First-principles data

| formula | space group | system | theory | remark | result |
|---|---|---|---|---|---|
| Cs2F6Mo | #164 | Rb_{Cs} defect, site fraction 1/6 | PBEsol | - | density of states within about 0.4 eV of the Fermi level 0.464 states/eV per atom; spin polarisation near the Fermi level 100 %; net spin moment of the cell 6 μB; largest spin moment on one atom 1.225 μB |
| O6RuY3 | #148 | Cu_{i} (q = 0) defect, 40-atom supercell, elemental reference states | PBEsol | - | formation energy 2.51 eV |
| (001) CdGe2O6Sn surface | #15 | 10.5 Å thin film | SG4 | doubtful: it includes the strain energy of another functional's geometry | surface energy 0.43 J/m² |
| CrFe2Ni5 | #139 | Fe_{Cr} (q = 0) defect, periodic cell with 32 atoms | PBEsol | doubtful | mean outward shift of the defect site's first shell of neighbours 0.003 Å; largest shift of a host atom 0.008 Å |
| NiPdSn | - | (010) surface slab, slab thickness of about 9 Å, surface indexed in the ordered cell | HSE06 | - | density of states within about 0.2 eV of the Fermi level 0.397 states/eV per atom |
| AgCu | #166 | - | r2SCAN | - | volume 14.6 Å³ per atom |
| Al2FeMgRh4 | #123 | Si_{Al} defect (site 1 of 2), site fraction 1/8 | r2SCAN | - | lattice constant a 4.236 Å; lattice constant c 5.999 Å; mean distance from the doped site to its 8 nearest neighbours 2.532 Å; change in volume per atom -0.417 % |
| B2FeMnSc | #119 | Cl_{B} defect, 25% Cl-doped | r2SCAN | - | density of states within about 0.4 eV of the Fermi level 0.391 states/eV per atom; spin polarisation near the Fermi level -9.20 %; net spin moment of the cell 6.984 μB; largest spin moment on one atom 2.291 μB |
| GaZnZr4 | #124 | Zr_{Zn} (q = 0) defect, periodic cell with 24 atoms | LDA | doubtful: the average over energy may be far from the value at the Fermi level itself, and can even change the other way | density of states within about 0.4 eV of the Fermi level 1.083 states/eV per atom |
| N8Si5Sn | #6 | - | HSE06 | - | theoretical widest gap near the Fermi level 4.549 eV; theoretical gap between filled and empty levels 4.549 eV |
| (001) AgCa2N surface | #63 | 9.8 Å thin film | r2SCAN+D3(BJ) | - | surface energy 0.84 J/m² |
| Hf3Te8V | #166 | - | GAM | doubtful | magnetic moment 0.00 μB per atom |
| HfS6SnTi | #8 | 2D form, number of layers: 3 | r2SCAN+D3(BJ) | - | mean distance to the nearest neighbour 2.468 Å; height between the outermost atoms 14.77 Å; mean spacing of the layers 5.878 Å |
| Bi3O4Se2Y | #38 | - | PBEsol | - | longitudinal speed of sound in a polycrystal 3.929 km/s; transverse speed of sound in a polycrystal 2.061 km/s; elastic Debye temperature 262.3 K |
| (010) InPt2Sr2 surface | #15 | 8.9 Å thin film | r2SCAN | - | density of states within about 0.2 eV of the Fermi level 0.438 states/eV per atom |
| CsI2KO6 | #6 | - | SevenNet-0 (machine-learned potential) | - | formation energy -1.03 eV per atom |
| (100) FrK2NbO4 surface | #121 | 16.2 Å thin film | PBEsol | doubtful: the cell isn't fully relaxed | electron affinity 2.35 eV |
| As2Mn7P2 | #38 | - | PET-OMat-S (machine-learned potential) | - | shear modulus (Hill average) 59.85 GPa; Young's modulus (Hill average) 155.2 GPa; highest zone-centre vibration of the computed cell 428.0 cm⁻¹; energy of mixing from Mn7P4 and Mn7As4 in the P-6m2 structure 35.92 meV/atom; Poisson's ratio (Hill average) 0.297; longitudinal speed of sound in a polycrystal 5.461 km/s |
| PbSnSSe | P21/m | (010) surface, 8.4 Å film | PBEsol | - | ionization energy 4.66 eV |
| As5Ga6In2Sb3 | #156 | S_{As} defect (site 3 of 5), site fraction 1/15 | r2SCAN | - | substitution energy 0.39 eV |
| AgAuBaS2 | #12 | Pb_{Au} defect, site fraction 1/6 | MS1 | doubtful: it includes the strain energy of another functional's geometry | substitution energy 0.05 eV |
| Ca2O4V | - | (010) surface slab, ca. 14 Å thick, in the ordered crystal's own setting, outermost Ca sites occupied by Pb | PBEsol | - | mean distance to the nearest neighbour 2.027 Å; height between the outermost atoms 12.66 Å; distance from a replaced site to the nearest atom of the rest of the film 2.320 Å |
| YIrBi | P-62m | - | HSE06 | - | density of states within about 0.2 eV of the Fermi level 0.377 states/eV per atom |
| Al2Bi3Cs3GaH3 | #146 | - | r2SCAN | - | electron effective mass 0.05 electron masses |